Calculated properties

According to rev-vdW-DF2, H2O on clean Cu(110) (molecular adsorption, coverage 0.93 nm⁻²) has a shortest bond from adsorbate O to surface Cu of 2.16 Å.